Calculated properties

- Al1 In2 N3 in Cmc21: r²SCAN net magnetization 0.00 μ_B/atom
- Ca2 H6 Mg1 in P-3m1: HSE06+D3 net magnetization 0.00 μ_B/atom
- ordered SnTe0.8Se0.2 in I4/m: r2SCAN+rVV10 net magnetization 0.00 μ_B/atom
- C1 Na1 Nb2 S2 in P63/mmc: GGA-PBEsol net magnetization 0.00 μ_B/atom
- HfTaN in P4/nmm: GGA-PBEsol net magnetization 0.00 μ_B/atom
- Al4 Li1 Pt2 in P4/mmm: r²SCAN net magnetization 0.00 μ_B/atom
- Au1 Y1 in Cmcm: r²SCAN net magnetization 0.00 μ_B/atom
- C4 Nb1 Re1 Zr2 in P63/mmc: r²SCAN net magnetization 0.00 μ_B/atom
- La5Y2Ga7O21 in R3: r²SCAN net magnetization 0.00 μ_B/atom
- Ag2 Mn1 O6 Te1 in P-31c: r²SCAN net magnetization 0.00 μ_B/atom
- SiSF8 in R3m: rev-vdW-DF2 net magnetization 0.00 μ_B/atom
- Li2 Mg1 Se2 in P42/nmc: r2SCAN+rVV10 net magnetization 0.00 μ_B/atom
- Ag1 Ga1 Te4 Tl4 in I222: r²SCAN net magnetization 0.00 μ_B/atom
- Cu1 N3 Sr3 V1 in P-3: HSE net magnetization 0.03 μ_B/atom
- Li1 Mo1 O6 V1 in R3: r2SCAN+rVV10 net magnetization 0.00 μ_B/atom
- Co2P (dicobalt phosphide) in Fm-3m: GGA-PBEsol net magnetization 0.00 μ_B/atom
- Sc1 Ti3 in P63/mmc: r²SCAN (remark: the magnetic order is undecided) net magnetization 0.01 μ_B/atom
- Al2 N4 Sn1 Zn1 in I-42m: r²SCAN net magnetization 0.00 μ_B/atom
- Ca2 Mg1 Sr1 Te4 in R-3m: r²SCAN net magnetization 0.00 μ_B/atom
- Sc2SbSe in R-3m: r²SCAN net magnetization 0.00 μ_B/atom
- Mg4 N9 Ti5 in C2/m: r²SCAN net magnetization 0.00 μ_B/atom
- ZnZr6S4 in Cmcm: r²SCAN net magnetization 0.00 μ_B/atom
- Ag1 Ba1 In1 Te2 in R3m: r²SCAN net magnetization 0.00 μ_B/atom
- Ca1 Ir4 Sb10 Sn2 in P1: r²SCAN net magnetization 0.00 μ_B/atom